Task: estimate the SevenNet-l3i5+D3(BJ) (machine-learned potential) result for Ca4HfSn3O12 (space group P-1, No. 2).
Answer: Hill-averaged shear modulus GH 80.95 GPa, modulus of elasticity (Hill average) 207.4 GPa, highest phonon frequency at q = 0 for the cell used in the calculation 746.1 cm^-1, CaSnO3–CaHfO3 mixing energy (Pnma endmembers as reference) -5.361 meV per atom, Hill-averaged Poisson ratio 0.281 and polycrystalline longitudinal elastic wave velocity vl 6.748 km/s

Task: estimate the PBEsol result for Sn2GeSi9 (space group Cm, No. 8).
Answer: Hill-averaged shear modulus GH 50.82 GPa, modulus of elasticity (Hill average) 125.5 GPa, highest phonon frequency at q = 0 for the cell used in the calculation 468.8 cm^-1, GeSi3–SnSi3 mixing energy (R3m endmembers as reference) 0.010 meV per atom, Hill-averaged Poisson ratio 0.234 and Vickers hardness HV from an empirical formula 7.674 GPa

Task: estimate the MACE-MPA-0 (machine-learned potential) result for Fe5Ni (space group Cmmm, No. 65).
Answer: Hill-averaged shear modulus GH 80.09 GPa, modulus of elasticity (Hill average) 209.4 GPa, Hill-averaged Poisson ratio 0.307, polycrystalline longitudinal elastic wave velocity vl 6.022 km/s, transverse sound velocity vt of the polycrystalline aggregate 3.179 km/s and elastic Debye temperature θD 464.7 K

Task: estimate the MACE-MPA-0 (machine-learned potential) result for GeCO4 (space group P1).
Answer: Hill-averaged shear modulus GH 26.52 GPa, modulus of elasticity (Hill average) 67.35 GPa and highest phonon frequency at q = 0 for the cell used in the calculation 1022 cm^-1